First-principles data

When Rb2VSe3 (C2/m) is calculated with r2SCANh, the r2SCANh band gap is 1.81 eV and the r²SCANh direct–fundamental gap difference is 0.02 eV.

When Mn8VSi15O40 (P-1) is calculated with r2SCANh, the r2SCANh band gap is 2.31 eV.